Simulation summary

## Mo3Nb2W2 (C2/m, no. 12), (0 0 1) slab, 14.1 Å film
SG4 results
density of electronic states g(E) within roughly 0.2 eV on either side of the Fermi level: 0.719 states/eV per atom

## AsAuTe, thin film exposing the (010) face, about 8 Å thick (on the ordered crystal's own axes), with P for the outermost As
DFT-HSE06 results
electron work function: 4.90 eV

## ordered Mg0.5Zn0.5O (P-42_1m, no. 113), neutral magnesium vacancy (site 2 of 2), 32-atom cell
DFT-r2SCAN results
net spin magnetization integrated over the cell: 2 μB
largest local spin magnetic moment μ_spin: 0.443 μB

## hexagonal delafossite CuO2Sc, platinum substituting for copper, 1 in 8
DFT-r2SCAN results
unit-cell parameter a: 3.207 angstrom
cell parameter along the c axis: 11.47 angstrom
doped-site bond distance d_avg, averaged over the 2 nearest neighbours: 1.989 angstrom
ΔV/V (per-atom volumes): 0.460 %

## Al5Ba5In (P-6m2, no. 187), neutral barium vacancy (5-fold site), 33-atom cell, from the pure elements
DFT-HSE06 results
remark: doubtful: it includes the strain energy of another functional's geometry
E_f: 1.98 eV

## Ag2CoNi2Rh (P1, no. 1)
HSE12s results
density of electronic states g(E) within roughly 0.4 eV on either side of the Fermi level: 0.277 states/eV per atom
spin polarization ratio near the Fermi energy: -14.19 %

## MoW6 (C2/m, no. 12)
DFT-r2SCAN results
ΔH_f: 0.00 eV/atom

## AsAu4K2PSe8 (P222, no. 16)
DFT-HSE06 results
absorption edge at α = 10 μm⁻¹: 2.580 eV
reflectance R at λ = 589 nm: 23.69 %
index of refraction at 589 nm: 2.872
imaginary part of the refractive index at 589 nm: 0.249
index of refraction at 193 nm: 2.018
imaginary part of the refractive index at 193 nm: 1.323

## IrPZr2 (P2_1/m, no. 11), (0 1 0) slab, 7.6 Å film
DFT (LDA) results
density of electronic states g(E) within roughly 0.2 eV on either side of the Fermi level: 0.726 states/eV per atom

## Sc5Ru4Ga (P4/mmm)
r²SCAN+rVV10 results
average volume per atom: 16.6 Å^3/atom

## Y5CuIn4 (P4/mmm)
DFT-PBEsol results
bulk modulus: 66 GPa

## C5Ta2Ti4 (C2/m, no. 12), (1 1 0) slab, 4.4 Å film
v2-sregTM results
calculated E_gap: 0.00 eV

## H2S2Sr (P-3m1, no. 164), atomically thin sheet, 1 layer
r²SCAN+D3(BJ) results
remark: doubtful
electron effective mass: 0.79 m_0

## MoP3TaW (P-6m2, no. 187), zirconium substituting for tantalum (site 1 of 2), 1 in 6
DFT-HSE06 results
substitution energy: -0.65 eV

## K2NbO6Ru (Fm-3m, no. 225), neutral niobium vacancy, 40-atom cell
HISS results
remark: doubtful
density of electronic states g(E) within roughly 0.4 eV on either side of the Fermi level: 0.123 states/eV per atom

## Co2Ga2Y (I4/mmm, no. 139), tantalum substituting for yttrium, 1 in 5
DFT-PBEsol results
substitution energy: 2.63 eV

## Al5FeHf (P4/mmm, no. 123), zinc substituting for iron, 1 in 4
DFT-PBEsol results
density of electronic states g(E) within roughly 0.4 eV on either side of the Fermi level: 0.387 states/eV per atom

## Ag3Au2 (Fdd2, no. 43)
DFT-r2SCAN results
average volume per atom: 17.6 Å^3/atom

## InSbTe2 (R-3m, no. 166)
SCAN+rVV10 results
remark: doubtful: it includes the strain energy of another functional's geometry
ΔH_f: -0.17 eV/atom

## KGeTaS5 (P-1)
DFT-r2SCAN results
unit-cell parameter a: 7.012 angstrom
b-axis length: 7.073 angstrom
cell parameter along the c axis: 9.030 angstrom

## FeIrLaSi2 (I-4m2, no. 119), (1 0 0) slab, 12.2 Å film
DFT-r2SCAN results
remark: doubtful
average distance from each atom to its closest neighbor: 2.494 angstrom
film thickness (nucleus to nucleus): 10.58 angstrom
minimum interatomic distance: 2.321 angstrom

## I3RbZn (C2/m, no. 12)
DFT-PBEsol results
ΔH_f: -1.13 eV/atom

## As2Rh2Y (P4/nmm, no. 129), neutral rhodium vacancy (5-fold site), 30-atom cell, from the pure elements
DFT-r2SCAN results
E_f: 1.07 eV

## RbSbSr (P4/nmm, no. 129), (1 0 0) slab, 14.0 Å film
TASK results
conduction band minimum below the vacuum level: 0.57 eV